| Crystal | Symmetry | System | Theory | Remark | Result | measured |
|---|---|---|---|---|---|---|
| Lu2ScAlO6 | R3 | - | MACE-MPA-0 (machine-learned potential) | - | formation energy -3.6 eV per atom | - |
| Ta$_{2}$TiC$_{3}$ | Immm, no. 71 | (001) face, slab thickness = 9.4 Å | GGA-PBE | - | density of states within about 0.2 eV of the Fermi level 0.366 states/eV per atom | - |
| beta-TaNO | P21/c | - | mBJ | - | calculated widest gap near the Fermi level 3.021 eV; calculated gap between filled and empty levels 3.021 eV | band gap = 2.5 eV |
| Ti$_{8}$Si$_{7}$Ge | C2/m, no. 12 | neutral H interstitial defect, supercell size: 32 atoms, reference: pure elements | GGA-PBEsol | - | formation energy 0.5 eV | - |
| Sb$_{2}$STe$_{2}$ | P3m1, no. 156 | neutral Sb monovacancy (site 5 of 6), periodic cell with 45 atoms | HSEsol | doubtful | net spin moment of the cell 0.003 μB; largest spin moment on one atom 0.003 μB | - |
| LuScAlN$_{3}$ | Imm2, no. 44 | (010) face, slab thickness = 9.0 Å | GGA-PBE | - | electron affinity 2.9 eV | - |
| NbTe₄W | No. 31 | two-dimensional crystal, 2 layers | GGA-PBE | - | density of states within about 0.2 eV of the Fermi level 0.393 states/eV per atom | - |
| potassium zinc fluoride fluoroperovskite | - | substitutional Cd impurity at the Zn site, 1/8 substitution | GGA-PBE | - | substitution energy 0.7 eV | - |
| LiGaS2 | P-3m1 | - | GGA-PBEsol | without LO-TO splitting | highest zone-center phonon frequency 379 cm⁻¹ | - |
| In$_{3}$Ga$_{2}$As$_{4}$Sb | Imm2, no. 44 | (100) face, slab thickness = 8.5 Å | r²SCAN | doubtful: it includes the strain energy of another functional's geometry | surface energy 0.5 J/m² | - |
| Ti$_{4}$Si$_{3}$Ge | Fmmm, no. 69 | neutral Ti monovacancy (site 1 of 2), periodic cell with 32 atoms | GGA-PBE | - | mean outward shift of the defect site's first shell of neighbours -0.025 Å; largest shift of a host atom 0.176 Å | - |
| Y$_{2}$Ti$_{2}$GeSi | P4mm, no. 99 | - | rSCAN | - | density of states within about 0.4 eV of the Fermi level 0.915 states/eV per atom | - |
| zinc blende indium antimonide | - | (110) face, slab thickness = 14.1 Å | LDA | - | ionization potential 4.7 eV | ionisation energy = 4.77 eV (single crystal, (110) face, photoelectric threshold) |
| Pb$_{4}$SnSe$_{5}$ | I4/mmm, no. 139 | - | HSEsol | doubtful: the k-points may have missed a band edge, or a crossing of bands | calculated band gap 0.3 eV | - |
| B27 titanium monosilicide | - | (001) face, slab thickness = 9.9 Å | LDA | doubtful: it includes the strain energy of another functional's geometry | surface energy 2.9 J/m² | - |
| Li$_{2}$AlGaC$_{2}$ | P$\bar{4}$m2, no. 115 | - | PET-OMAD-S (machine-learned potential) | - | volume 10 Å³ per atom | - |
| CaMg3Cl8 | C2/m | - | PBE+D3(BJ) | - | formation energy -2.1 eV per atom | - |
| FePtSi$_{2}$ | P2$_{1}$, no. 4 | - | PET-OMat-S (machine-learned potential) | - | bulk modulus 197 GPa | - |
| Ge5Si7 | Cm | - | PET-OMat-S (machine-learned potential) | - | shear modulus (Hill average) 53.84 GPa; Young's modulus (Hill average) 129.7 GPa | - |
| α-titanium trichloride | - | - | LDA | doubtful: it includes the strain energy of another functional's geometry | formation energy -1.8 eV per atom | formation enthalpy = -714.2 kJ/mol (D0_5, 298 K) |
| InGaSe$_{2}$ | P3m1, no. 156 | neutral Ga antisite on the In site (site 3 of 3), periodic cell with 36 atoms | r2SCAN+D3(BJ) | - | mean outward shift of the defect site's first shell of neighbours -0.152 Å; largest shift of a host atom 0.168 Å | - |
| Li2Si | R-3m | - | GGA-PBEsol | - | lattice constant a 4.332 Å; lattice constant c 18.43 Å; density 1.396 g/cm³; mean distance to the nearest neighbour 2.509 Å; shortest distance between two atoms 2.278 Å | Li2Si (C2/m): density = 1.364 g/cm³ |
| GeSi$_{2}$C$_{2}$Sn | P3m1, no. 156 | neutral C monovacancy (next to 1 Si), supercell size: 24 atoms, reference: pure elements | GGA-PBEsol | - | formation energy 0.7 eV | - |
| monoclinic GaAlO$_{3}$ | - | (100) face, slab thickness = 17.7 Å | PBE0@PBE | - | electron affinity 3.1 eV | - |